Simulation summary

## ZrRhPdAu in Pmmm
r2SCAN results
number of electrons in occupied 4d states per Zr atom: 2.9
occupied Zr 4d band centre relative to E_F: -3.97 eV
number of electrons in occupied 4d states per Rh atom: 8.4
occupied Rh 4d band centre relative to E_F: -3.10 eV
number of electrons in occupied 4d states per Pd atom: 9.3
occupied Pd 4d band centre relative to E_F: -4.05 eV

## Cu8In3Sn in P3m1
r2SCAN results
number of electrons in occupied 5s states per Sn atom: 1.5
occupied Sn 5s band centre relative to E_F: -7.24 eV
number of electrons in occupied 5p states per Sn atom: 2.9
occupied Sn 5p band centre relative to E_F: -4.22 eV

## Cu2ZnSI2 in Cmc21
r2SCAN+rVV10 results
number of electrons in occupied 5p states per I atom: 5.5
occupied I 5p band centre relative to the VBM: -3.90 eV

## Nb10Ga6N in P-31m
r2SCAN results
number of electrons in occupied 2p states per N atom: 4.0
occupied N 2p band centre relative to E_F: -5.55 eV